First-principles data

Zr2InAl [I-4m2], Cd substituting for In, 11.1% Cd by r2SCAN meta-GGA => electronic DOS in a window of about ±0.4 eV centered on the Fermi energy 0.616 states/eV per atom
V2TiMoO8 [Immm] by r2SCAN meta-GGA => lattice parameter a 5.838 angstrom, b 6.496 angstrom, c-axis lattice parameter 6.551 angstrom, calculated density 4.995 g/cm^3, average distance from each atom to its closest neighbor 1.946 angstrom, shortest interatomic distance 1.923 angstrom
ScY4La4 [I4/mmm, tetragonal], (0 0 1) facet, 5.1 Å slab by MACE-MPA-0 (machine-learned potential) => surface energy γ 0.75 J/m2
Ti3ZrC2Se2 [P3m1, trigonal] by r2SCAN meta-GGA => lattice parameter a 3.323 angstrom, c-axis lattice parameter 11.87 angstrom
Sr2HgP2 [Cmc21], Te substituting for P (8-fold site), 1 in 12 by vdW-DF-cx (remark: doubtful: it includes the strain energy of another functional's geometry) => substitutional energy -0.11 eV
TiGeO4 [Pmmm, orthorhombic], substitutional N on the O site (next to 3 Ge), 6.25% N doping by DFT (PBEsol) => total spin moment per cell 1 μB, maximum site-projected spin moment 0.670 μB
Ga2InPSb2 [Cm, monoclinic] by DFT (PBEsol) => minimum optical phonon frequency ω_min at the Γ point (imaginary modes negative) 41.97 cm^-1
MnMgP [P4/nmm, tetragonal], (1 0 0) facet, 7.4 Å slab by r2SCAN meta-GGA => surface energy γ 1.15 J/m2
Li2MoOF5 [Cm] by revM11 (remark: doubtful) => theoretical largest spacing between adjacent energy levels near the Fermi level 9.831 eV
IrBiTe [P213], (001) surface, 13.0 Å film by DFT (PBEsol) => electron affinity 4.45 eV
TiNbV [P4/nmm], neutral O interstitial, 24-atom cell, from the pure elements by HSE06 hybrid DFT (remark: doubtful: it includes the strain energy of another functional's geometry) => E_form -3.32 eV
NiCl2 [P6_3mc, hexagonal], sheet, 2 layers thick by HSE06 hybrid DFT => net magnetic moment μ 0.67 μB per atom